Formula & Case & Method & Remark & Substitution energy E$_{sub}$ [eV] \\
\hline
tetragonal PTO & ruthenium at the titanium position, 1 in 8 & HSE06 & doubtful: it includes the strain energy of another functional's geometry & 7.3 \\